* uncovered (111) face of platinum, F atom (in ClF; bonded to Cl) of reacted ClF3 (split into ClF (on Pt) and 2 × F (on Pt)), coverage = 0.94/nm2: PBEsol ΔSCF on r2SCAN+rVV10 geometries (remark: its lab check passed, but had no case like this; other products may be lower) F 1s binding energy (referenced to the Fermi level, calibrated to one measured line) 683.16 eV